Computed values

| compound | case | theory | shortest Sb–Cl bond length [Å] | longest Sb–Cl bond [Å] | Sb–O(water) bond distance [Å] |
|---|---|---|---|---|---|
| [SbCl3(H2O)] dissolved in water | seesaw, singlet | B3LYP-D4/C-PCM with no outer waters | 2.424 | 2.485 | 2.600 |